{"formula": "unimolecular decomposition of MoCl5(NH2)(g) to MoCl4(NH2)(g) and Cl(g)", "xc": "ωB97M-V//ωB97X-D3(BJ)", "remark": "not checked against measurements", "BDE at 0 K [eV]": 0.87}